Calculations on AlInAsSb (space group Pmm2, No. 25) (under 2 GPa) with r²SCAN yield a V/N of 27.8 Å^3/atom.

With r²SCAN, we obtain for Sr2STe (space group R-3m, No. 166) a calculated density of 4.287 g cm⁻³, a mean nearest-neighbor separation of 3.142 angstrom, a lattice parameter a of 4.497 angstrom, a unit cell dimension c of 22.22 angstrom and an average of the 6 shortest interatomic distances from the Sr site of 3.192 angstrom.

Calculations on VAl2W3 (space group P4/mmm) with MACE-MPA-0 (machine-learned potential) yield a shear modulus (VRH average) of 63.78 GPa, a Hill-averaged Young's modulus of 174.8 GPa, an elastic modulus C11 of 251.1 GPa, an elastic modulus C12 of 207.6 GPa, an elastic modulus C13 of 187.1 GPa and an elastic modulus C33 of 369.7 GPa.

Calculations on GaAlIn2B2P6 (space group P1, No. 1) with GGA-PBEsol (remark: without LO-TO splitting) yield a highest optical phonon frequency at Γ of 697 cm⁻¹.

Calculations on Hg4S2SeTe (space group I-4, No. 82) with PET-MAD-S 1.6 (machine-learned potential) yield a formation enthalpy of -0.22 eV atom⁻¹.

With r2SCAN+rVV10, we obtain for Ga2CuLiSe2S2 (space group C2, No. 5) an electron effective mass m* of 0.20 m0.

With HSE, we obtain for HfMgN2 (space group R-3m, No. 166) a computed direct gap E_g,dir of 3.497 eV.

With r²SCAN, we obtain for CeTeH (space group P6_3/mmc, No. 194) a largest single-site spin moment (m_max) of 0.936 Bohr magnetons.

With r²SCAN, we obtain for NiPd2RuGe2 (space group P-4m2, No. 115) (uniaxially strained by +0.5% along [001]) (remark: without LO-TO splitting) a highest optical phonon frequency at Γ of 280 cm⁻¹.

With rVV10, we obtain for ZrHfS2Se2 (space group Cm, No. 8) (uniaxially strained by +2% along [010]) a lowest ω_opt(Γ) (< 0 if imaginary) of 56.74 cm⁻¹.

With r²SCAN, we obtain for CoCsS2 (space group Immm, No. 71) a longest center-to-vertex distance in the Cs coordination polyhedron of 4.392 angstrom.

With GGA-PBEsol, we obtain for Pt2Nb5Ta3 (space group Amm2, No. 38) (+1.2% shear, axes [010] and [100]) a near-Fermi-level density of states (DOS, window half-width ≈ 0.2 eV) of 1.068 states/eV per atom, a ΔE vs. the undeformed cell of 0.478 meV atom⁻¹ and a tangential stress of 0.831 GPa.

With M05-2X, we obtain for Se5S3 (space group P1) (at 6 GPa) a computed direct gap E_g,dir of 4.359 eV.

Calculations on A15 Nb3Pt (space group Pm-3n) with GGA-PBEsol (remark: without LO-TO splitting) yield a highest optical phonon frequency at Γ of 271 cm⁻¹.

With HSE, we obtain for Ba5In (space group P4/mmm) (-1.2% biaxial strain in the (100) plane) a computed E_gap of 0.00 eV.

With GGA-PBEsol, we obtain for Be3Fe (space group P4/mmm, No. 123) (uniaxially strained by -0.8% along [110]) (remark: not the ground state) a magnetization M of 0.00 μ_B/atom.

With DFT-LDA, we obtain for VZr3CN (space group Imm2, No. 44) (cell parameters taken from Ti3VCN) a near-Fermi-level density of states (DOS, window half-width ≈ 0.2 eV) of 0.521 states/eV per atom.

With GGA-PBEsol, we obtain for SnAg2MgS4 (space group I-4, No. 82) a computed direct gap E_g,dir of 0.692 eV.

With r²SCAN, we obtain for HfSrO3 (space group Cmcm, No. 63) ((010)-plane biaxial strain: +3%) a static dielectric constant ε_0 of 86.6. In the lab, unstrained HfSrO3 (Pnma) shows a static permittivity of 19 (approximate value).

Calculations on Cu2NiCo (space group P4/mmm) with r²SCAN yield a V/N of 11.2 Å^3/atom.

With GGA-PBEsol, we obtain for Ga2Al2PAs3 (space group R3m) (on the lattice of In2Al2PAs3) (remark: without LO-TO splitting) a highest optical phonon frequency at Γ of 332 cm⁻¹.

With r²SCAN, we obtain for Sn3Ge3Se2S2Te2 (space group Cm, No. 8) a V/N of 26.8 Å^3/atom.

With PET-OMat-S (machine-learned potential), we obtain for Nb2As (space group I4/mmm, No. 139) a formation enthalpy of -0.41 eV atom⁻¹.

Calculations on GaAl2P2As (space group P3m1) with HSE yield a computed direct gap E_g,dir of 2.535 eV.